crystal, system, functional, remark, result
"In-Ga-Zn oxide (amorphous, 2:3:1 metal atomic ratio)", "O atom (bonded to 1 In and 2 Ga; 3.67 Å from the defect) at an O vacancy (charge 0; the missing O was bonded to 1 In, 1 Ga and 1 Zn; nearest metals Ga at 1.4 Å, Zn at 2.0 Å, In at 2.0 Å, In at 3.3 Å and Zn at 3.4 Å)", r2SCAN, "such values missed their lab check; a learned potential made the glass; the sign means little, as η is near 1", ¹⁷O quadrupolar coupling constant C_Q -4.66 MHz; electric field gradient asymmetry parameter 0.96
InGaZnO₄ (amorphous), "O atom (bonded to 2 In and 2 Zn; 3.82 Å from the defect) at interstitial H (charge +1; as a hydroxyl; nearest metals Zn at 2.4 Å, Zn at 2.5 Å, Zn at 2.6 Å, In at 2.7 Å and Zn at 2.9 Å)", LAK on r2SCAN geometries, such values missed their lab check; a learned potential made the glass; includes a lasting rearrangement of the glass, ¹⁷O quadrupolar coupling constant C_Q 1.93 MHz
In₂O₃ (amorphous), "O atom (bonded to 3 In; 3.86 Å from the defect) at an O vacancy (charge 0; the missing O was bonded to 3 In; nearest metals In at 1.9 Å, In at 2.4 Å, In at 3.1 Å, In at 3.7 Å and In at 3.8 Å)", r2SCAN, such values missed their lab check; a learned potential made the glass; the structure isn't a minimum in HSE06; it may ionize in a larger cell; includes a lasting rearrangement of the glass, ¹⁷O quadrupolar coupling constant C_Q 3.83 MHz; electric field gradient asymmetry parameter 0.34
amorphous gallium zinc oxide with an atomic Ga:Zn ratio of 1:1, "O atom (bonded to 2 Ga and 1 Zn at 1.85 to 1.95 Å) (the lower in coupling of 2 such), quenched, defect-free, sample ID 1", LAK on r2SCAN geometries, such values missed their lab check; a learned potential made the glass, ¹⁷O quadrupolar coupling constant C_Q -2.92 MHz
"In-Ga-Zn oxide (amorphous, 1:4:1 metal atomic ratio)", "O atom (bonded to 1 In and 2 Ga; 3.40 Å from the defect) at interstitial H (charge -1; as a hydroxyl; nearest metals Ga at 2.4 Å, Ga at 2.5 Å, In at 2.6 Å, Ga at 2.7 Å and In at 2.9 Å)", HSE06 on r2SCAN geometries, "such values missed their lab check; a learned potential made the glass; metals trap two of the electrons, and in HSE06 such forms are almost never as stable as charge +1; includes a lasting rearrangement of the glass", ¹⁷O quadrupolar coupling constant C_Q 3.84 MHz
"In-Ga-Zn oxide (amorphous, 1:3:2 metal atomic ratio)", "O atom (neighbours Ga at 1.86 Å (which has 4 O), Ga at 1.88 Å (4 O), Ga at 2.20 Å (4 O); 2.91 Å from the defect) at an O vacancy holding one H (charge +1; as H on metal; the missing O was bonded to 1 In, 1 Ga and 1 Zn; nearest metals Zn at 1.7 Å, Ga at 2.0 Å, In at 2.6 Å, Ga at 3.1 Å and Ga at 3.2 Å)", r2SCAN, such values missed their lab check; a learned potential made the glass, ¹⁷O quadrupolar coupling constant C_Q 4.28 MHz; electric field gradient asymmetry parameter 0.57
amorphous indium zinc oxide with an atomic In:Zn ratio of 1:1, "O atom (bonded to 2 In and 1 Zn; 3.02 Å from the defect) at an O vacancy (charge +2; the missing O was bonded to 4 In; nearest metals In at 2.3 Å, In at 2.3 Å, In at 2.3 Å, In at 2.5 Å and In at 3.3 Å)", HSE06 on r2SCAN geometries, such values missed their lab check; a learned potential made the glass; the structure isn't a minimum in HSE06; includes a lasting rearrangement of the glass, ¹⁷O quadrupolar coupling constant C_Q 5.40 MHz
"In-Ga-Zn oxide (amorphous, 1:1:2 metal atomic ratio)", "O atom (bonded to 2 In and 2 Zn; 3.90 Å from the defect) at interstitial H (charge -1; as H on metal; nearest metals Ga at 1.6 Å, Zn at 1.9 Å, Zn at 2.3 Å, In at 3.0 Å and Zn at 3.2 Å)", LAK on r2SCAN geometries, such values missed their lab check; a learned potential made the glass; usually not the lowest form at this charge; includes a lasting rearrangement of the glass, ¹⁷O quadrupolar coupling constant C_Q 2.81 MHz
amorphous Ga-Zn oxide (Ga:Zn = 2:1), "O atom (bonded to 3 Ga; 2.69 Å from the defect) at an O vacancy holding two H (charge 0; as two H on metals; the missing O was bonded to 3 Ga; nearest metals Ga at 1.9 Å, Ga at 2.0 Å, Ga at 2.4 Å, Ga at 3.3 Å and Ga at 3.4 Å)", HSE06 on r2SCAN geometries, such values missed their lab check; a learned potential made the glass, ¹⁷O quadrupolar coupling constant C_Q 6.14 MHz
Ga₂O₃ (amorphous), "O atom (bonded to 3 Ga; 3.34 Å from the defect) at an O vacancy (charge 0; the missing O was bonded to 3 Ga; nearest metals Ga at 1.3 Å, Ga at 1.7 Å, Ga at 2.4 Å, Ga at 3.3 Å and Ga at 3.7 Å)", HSE06 on r2SCAN geometries, such values missed their lab check; a learned potential made the glass, ¹⁷O quadrupolar coupling constant C_Q 5.84 MHz
amorphous indium zinc oxide with an atomic In:Zn ratio of 1:5, "O atom (bonded to 5 Zn; 3.56 Å from the defect) at interstitial H (charge +1; as a hydroxyl; nearest metals Zn at 2.4 Å, Zn at 2.5 Å, Zn at 2.5 Å, Zn at 2.6 Å and Zn at 2.7 Å)", r2SCAN, such values missed their lab check; a learned potential made the glass; includes a lasting rearrangement of the glass, ¹⁷O quadrupolar coupling constant C_Q 1.40 MHz; electric field gradient asymmetry parameter 0.18
"In-Ga-Zn oxide (amorphous, 5:1:3 metal atomic ratio)", "O atom (bonded to 2 In and 1 Ga at 1.82 to 2.20 Å), quenched, defect-free, sample ID 2", r2SCAN, "such values missed their lab check; a learned potential made the glass; the sign means little, as η is near 1", ¹⁷O quadrupolar coupling constant C_Q -4.55 MHz; electric field gradient asymmetry parameter 0.92